Q: What does DFT (PBEsol) give for FeNi3B4 in Pm, no. 6 ([010]–[001] shear strain: +3.6%)?
A: The mean distance to the nearest neighbour is 1.931 Å, the shortest distance from B to its first shell of neighbours is 1.773 Å and the longest distance from B to its first shell of neighbours is 1.821 Å.

Task: estimate the PET-OMat-S (machine-learned potential) result for WVO4 in Cmmm, no. 65 (remark: doubtful: it relaxed to a cell whose proportions differ from the given one's by over 8%).
Answer: volume 11 Å³ per atom